First-principles data

formula; system; functional; remark; ¹¹⁵In C_Q [MHz]
amorphous InGaZnO₄; "In atom (bonded to 6 O; 3.35 Å from the defect) at an O vacancy holding one H (charge -1; as H on metal; the missing O was bonded to 2 Ga and 1 Zn; nearest metals Ga at 1.9 Å, Zn at 2.5 Å, Ga at 2.9 Å, Ga at 3.1 Å and In at 3.6 Å)"; LAK on r²SCAN geometries; "such values missed their lab check, which had only other elements; a learned potential made the glass; metals trap two of the electrons, and in HSE06 such forms are almost never as stable as charge +1; includes a lasting rearrangement of the glass"; 209